DFT results

Crystal & Symmetry & Case & Functional & Remark & Result & measured \\
\hline
gas-phase dissociative electron attachment e⁻ + SiMe3(iPr) → SiMe2(iPr)⁻ + CH3 & - & - & B2GP-PLYP-D3(BJ)//ωB97X-D3(BJ) & not checked against measurements & reaction threshold energy from thermochemistry at 0 K 2.95 eV & - \\
step in which adsorbed CH2CHCCH2 and adsorbed O react to give adsorbed CH2CCHCH and adsorbed OH on Rh(111) & - & - & r2SCAN+rVV10//rev-vdW-DF2 & the same calculation in rev-vdW-DF2 missed its lab check; the slab's lower magnetic state isn't used & reaction barrier referenced to the separately adsorbed reactants 1.45 eV & - \\
otherwise hydrogen-saturated 2×1 silicon (001) surface & - & band of the antisymmetric Si-H stretch of SiH3 bonded to Si (2 modes per cell) at the reacting site after the step Si2H6(g) → Si2H5* + H* (at the two atoms of one dimer (bare Si and bare Ge)), 2.4 nm² per periodic cell & GGA-PBEsol & not checked against measurements; the product may have lower forms & infrared band strength per cell for out-of-plane polarisation 55 km/mol & - \\
amorphous In-Ga-Zn-O (In:Ga:Zn = 5:1:6) & - & O atom (bonded to 2 In and 1 Zn; to 2 In, 1 Ga and 1 Zn without the defect; 1.78 Å from the defect) at an O vacancy (charge +2; the missing O was bonded to 2 In and 2 Zn; nearest metals Zn at 1.9 Å, In at 2.2 Å, In at 2.3 Å, Zn at 2.6 Å and Ga at 3.2 Å) & r²SCAN & not checked against measurements; a learned potential made the glass; without the cell's charged background, about 0.2 eV higher per unit of positive charge; with the core hole its sign may differ & initial-state O 1s core-level binding energy shift relative to the O average in the defect-free film -0.01 eV; initial-state oxygen 1s core-electron binding energy minus that of the same atom without the defect -0.09 eV & - \\
H-covered Si(001)-2×1 & - & reaction Cl(g) + H* → HCl(g) (abstraction by a radical) at a surface Ge atom next to Si, 2.36 nm² cell & rev-vdW-DF2//r2SCAN+rVV10 & not checked against measurements & energy of reaction between isolated reactants and isolated products -1.46 eV; reaction energy from separated reactants to adsorbed products, before desorption -1.68 eV; desorption energy of the volatile product 0.22 eV & - \\
InGaZnO4 (amorphous, low density, 5.24 g/cm³) & - & O atom (bonded to 1 In, 1 Ga and 2 Zn at 1.80 to 2.30 Å), quenched structure 6, no defects & LAK on r2SCAN geometries & such values missed their lab check; a learned potential made the glass & C_Q (e²qQ/h) of ¹⁷O 3.40 MHz & - \\
aqueous cleavage of the Si-O bond of Si(OH)2-O in the ring Si(OH)2O(Si(OH)2O) (a cluster model of strained SiO2) by H3PO4 & - & with 3 extra explicit water molecules and 1 M etchant, via an associative route & ωB97M-V/SMD//B3LYP-D4 & this method missed its lab check & G_rel of the reactant complex (RC) at 25 °C, with the infinitely separated reactants set to zero 19.4 kJ/mol; ΔG for forming the first intermediate, an adduct, from the separate reactants at 25 °C 4.3 kJ/mol; ΔG(separated reactants → TS2) at 25 °C (H transfer) 9.2 kJ/mol; relative free energy at 25 °C of the adduct formed as the second intermediate, with the sum of the isolated reactants set to zero 6.7 kJ/mol; Gibbs free energy at 25 °C of the 3rd activated complex (Si-O bond scission plus 3 hydrogen transfers) minus that of the isolated reactants 19.7 kJ/mol; Gibbs free energy of the product complex relative to the separated reactants at 25 °C -66.2 kJ/mol & - \\
α-cristobalite SiO2(101) with 4.9 Si-H per nm² & - & etch step (*O)3SiH + HF(g) + HF(g) → (*O)3SiF + HF(g) + H2(g) (HF replacing H, with a second HF as the proton's relay), 1.63 nm² cell & r2SCAN+rVV10 & - & vacuum-aligned highest occupied level of the product slab, free of gaseous products -8.30 eV; lowest unoccupied energy level of the slab relative to vacuum after the reaction step and removal of any gaseous product -0.94 eV; dipole moment change Δμ_z per cell (z pointing out of the surface, after minus before the step, any volatile product removed) -0.15 e Å & - \\
SiH3(NiPr2) on clean Ta(110) & - & 0.81 intact molecules per nm² & rev-vdW-DF2 & the same calculation in r2SCAN+rVV10 missed its lab check; at best metastable, as a reacted form is lower in r2SCAN+rVV10 & binding energy to the surface (negative if bound) -2.45 eV & - \\
amorphous In-Zn oxide (In:Zn = 5:1) & - & In atom (bonded to 5 O at 2.08 to 2.19 Å), defect-free, quenched sample 2 & HSE06 on r2SCAN geometries & such values missed their lab check, which had only other elements; a learned potential made the glass; the sign means little, as η is near 1 & indium-115 quadrupolar coupling C_Q 254 MHz & - \\
gas-phase dissociation SiH3OO⁻ (rearranged) → O2 + SiH3⁻ & - & parent molecule: silylperoxyl radical & ωB97M-V//ωB97X-D3(BJ) & not checked against measurements & dissociation energy (T = 0 K) 3.28 eV & - \\
rock salt Zn0.67Mg0.33O with Sr on 8.33% of the cation sites & - & stress-free, one quasi-random Zn28Mg16Sr4O48 cell & r2SCAN+rVV10 & not checked against measurements & a lattice parameter 4.326 Å & - \\
RhHg2 & P4/mmm & - & RPBE & - & unit-cell parameter a 4.706 Å; cell length c 3.081 Å & a = 4.551, c = 2.998 Å (PtHg2 type) \\
a-Al2O3 (7.2 OH/nm²) & - & inhibitor layer of acetic acid (bound by AcOH + OH* → C2H3O2* + H2O), in-plane cell area 1.11 nm² & HSE06-D3(BJ)//r2SCAN+rVV10 & r2SCAN+rVV10 missed its lab check on layers' densities and losses; one patch of a glass that a learned potential made; the full layer is unfavourable at 200 °C and 100 Pa; the slab has a lower form & saturation uptake per unit area, until sites run out or further molecules gain over 1.1 eV less than the first 5.4 molecules per nm² & - \\
Ti(NH2)F2* dissociation to Ti(NH2)F* + F* on the TiN(100) surface exposing both N and Ti & - & - & harmonic transition-state theory on optB88-vdW//rev-vdW-DF2 & the same calculation in rev-vdW-DF2 missed its lab check on barriers & log10 of the forward rate constant in s⁻¹ at 200 °C -1.5; log10 of the forward rate constant in s⁻¹ at 300 °C 1.0; log10 of the forward rate constant in s⁻¹ at 400 °C 2.7; log10 k_b (s⁻¹ per site, unit coverages) at 300 °C 5.9 & - \\
bare W(110) slab & - & reaction MoCl5 → MoCl4* + Cl* at a full inhibitor layer of bis(dimethylamino)dimethylsilane (bound by SiMe2(NMe2)2 → SiC4H12N* + C2H6N*; 1.3 per nm²), less one molecule per cell,, in-plane cell area 1.48 nm² & r2SCAN+rVV10 & - & net Bader charge of the reacting Mo atom at the TS 1.02 e; net Bader charge of the reacting Cl atom at the TS -0.62 e & - \\
bare anatase TiO2(101) & - & ordered monolayer of the thiol C10H5F17S (R-SH → RS* + H*, R = 1H,1H,2H,2H-perfluorodecyl, H* on a surface anion), 2.07 molecules per nm², 2 per cell & r2SCAN+rVV10 on rev-vdW-DF2 geometries & this kind of calculation missed its lab check; such changes were mostly too negative; protons moved, so the layer isn't quite the equation's product & change in work function after coating, taken as the vacuum-level step with band bending neglected -0.26 eV & - \\
argutite (GeO2) & - & (Vac_Ge–As_Ge) defect complex, ground-state structure at each charge state q & HSE & the supercell may bias an open shell's anisotropy; not checked against measurements & CTL (-2/-3) referenced to the valence band edge, cell volume changed hydrostatically by -1.5% 1.794 eV; CTL (-2/-3) referenced to the valence band edge, cell volume changed hydrostatically by +1.5% 1.729 eV; Fermi level above E_V at which the stable charge state changes between -2 and -3, with -2% biaxial strain in the (001) plane 1.827 eV; Fermi level above E_V at which the stable charge state changes between -2 and -3, with +2% biaxial strain in the (001) plane 1.704 eV; ε(-2/-3) − E_VBM for the lowest-energy orientation under [100] uniaxial stress at -1% strain 1.788 eV; ε(-2/-3) − E_VBM for the lowest-energy orientation under [100] uniaxial stress at +1% strain 1.769 eV & - \\
HfO2 in the polar orthorhombic Pca2_1 structure with La replacing 6.25% and Sc replacing 6.25% of the cations, charge-balanced by vacancies on 3.12% of the O sites & - & zero external stress, one special quasi-random Hf28La2Sc2O62 cell, domain-wall-free switching with interchange of the spacer and polar layers & r2SCAN+rVV10 & - & V‡ per cation site 33.68 Å3; calculated band gap E_g (at the transition state) 4.25 eV & - \\
5-layer stack of MoS2 in AbA CaC BcB CaC AcA stacking & - & stacking sequence read from the bottom up, capital letters denote anions & optB86b-vdW & not checked against measurements & average electrostatic potential at the atoms of layer 2 relative to those of layer 1 (layers numbered from the bottom) 66.7 mV; average electrostatic potential at the atoms of layer 3 relative to those of layer 2 (layers numbered from the bottom) 58.5 mV; average electrostatic potential at the atoms of layer 4 relative to those of layer 3 (layers numbered from the bottom) -58.5 mV; average electrostatic potential at the atoms of layer 5 relative to those of layer 4 (layers numbered from the bottom) -9.2 mV & - \\
gaseous Te(SiMe3) & - & name: (trimethylsilyl)tellurium & ωB97M-V without VV10//ωB97X-D3(BJ) & not checked against measurements & mean static electronic polarizability ⟨α⟩ 16.1 Å3 & - \\
H2S adsorbed on amorphous Ta2O5 with 4.7 OH per nm² & - & coverage 0.79 per nm², intact & rev-vdW-DF2//r2SCAN+rVV10 & not checked against measurements; one small patch, and a learned potential made the glass; the surface is metastable, as it has a lower form & binding energy to the surface (negative if bound) -0.54 eV & - \\
amorphous In-Ga-Zn-O (In:Ga:Zn = 1:3:2) & - & O atom (bonded to 2 In and 1 Ga; 3.95 Å from the defect) at an O vacancy (charge 0; the missing O was bonded to 1 In, 1 Ga and 1 Zn; nearest metals Zn at 1.7 Å, In at 2.0 Å, Ga at 2.6 Å, Zn at 3.2 Å and Ga at 3.6 Å) & LAK on r2SCAN geometries & such values missed their lab check; a learned potential made the glass & C_Q (e²qQ/h) of ¹⁷O 3.53 MHz & - \\
H_O (one H on an O site) in amorphous In-Ga-Zn oxide with In:Ga:Zn = 10:1:1 & - & - & HSE06 (relaxed in HSE06) & a learned potential made the glass; not checked against measurements & SD over sites of the vacancy-filling reaction energy per H atom, H2 gas as source, charge 0 before and +1 after filling, E_F = E_CBM 0.34 eV; SD over sites of the vacancy-filling reaction energy per H atom, H2 gas as source, charge +2 before and +1 after filling, E_F = E_CBM 0.35 eV & - \\
AlH2Cl/RuAl(100) (Al-terminated) & - & - & rev-vdW-DF2 & - & ΔE_ZPE,ads 0.09 eV; q_Bader(ads) -0.43 e; change in work function due to adsorption of one adsorbate per 1.07 nm² 0.68 eV; highest harmonic vibrational frequency of the adsorbate 1356 cm-1 & - \\
bare Ru(0001) & - & full inhibitor layer of p-toluidine (bound by toluidine → C7H8N* + ½ H2), 1.57 nm² cell, 1.9 molecules per nm² & optB88-vdW//r2SCAN+rVV10 & r2SCAN+rVV10 missed its lab check on layers' densities and losses & average energy change of the reaction per molecule -2.26 eV; reaction energy of re-inserting the least stable molecule into the layer -2.18 eV & - \\
gas-phase reaction Cr(acac)3 + HF → CrF(acac)2 + Hacac & - & acac: acetylacetonato & r2SCAN-D4//PBE0-D3(BJ) & not checked against measurements & molar enthalpy of reaction, Δ_rH_m, at 298 K 80.3 kJ/mol & - \\
a free-standing (010) film of 8 cation layers cut from polar orthorhombic (Pca21) HfO2 & - & polar axis c, with 2 H2O taken up on each face per 26 Å² cell & one-shot HSE06 on r2SCAN+rVV10 orbitals and geometries & not checked against measurements; sensitive to the arrangement of H; the k-mesh can miss a band edge & electron affinity from the bulk CBM, averaged over both surfaces 1.74 eV & - \\
zinc-blende BN & - & Cl_N, defect charge +1, spin magnetic moment 1 μ_B & GGA-PBEsol & rough, as a distortion around the defect is nearly unstable; rough, as it relaxed to another structure than r2SCAN's; that move may be an artifact of one k-point & Cl–B stretching force constant for the nearest B atom 7.0 eV/Å²; k_stretch(Cl–B) for the 2nd–4th closest B atoms to Cl 1.9 eV/Å² & - \\
gas-phase dissociative ionization e⁻ + BMe2(OSiH3) → BMe2⁺ + SiH3O + 2 e⁻ & - & - & PBE0-D3(BJ)//ωB97X-D3(BJ) & not checked against measurements & reaction threshold energy from thermochemistry at 0 K 12.28 eV & - \\
MoOCl2 on the (321) surface of molybdenum & - & - & r2SCAN+rVV10//rev-vdW-DF2 & the same calculation in rev-vdW-DF2 missed its lab check; some starts fell apart, so it may be short-lived & ΔE_ads (negative for stable adsorption) -6.58 eV; formation energy w.r.t. Mo(s) + HCl(g) + H2O(g) + H2(g) -5.62 eV & - \\
bare Cu(111) & - & tris(dimethylamino)silane adsorbed, 0.88 nm² cell, gas at 10 Pa & transition-state theory on optB88-vdW//r2SCAN+rVV10 & not checked against measurements & log10 of the equilibrium site occupancy (fraction of sites) by the intact molecule at 250 °C, neglecting reactions -6.8 & - \\